First-principles data

At the AFQMC level, B$_{6}$SbP$_{5}$ (space group P31m) shows a cohesive energy of 5.027 eV per atom.

According to r²SCAN+rVV10, Pt$_{2}$NiCuAl$_{2}$ (space group R3m) has a volume per atom of 15.9 Å^3/atom.

According to DFT (PBEsol), Cs$_{2}$CdH$_{4}$ (space group I4/mmm) has an elastic Debye temperature θ$_{D}$ of 184.0 K.

At the r2SCAN meta-GGA level, GaAl$_{3}$P$_{3}$Sb (space group Cm) (uniaxial strain ∥ [010]: -2%) shows a lowest Γ-point phonon frequency excluding acoustic modes (imaginary reported as negative) of 64.74 cm-1.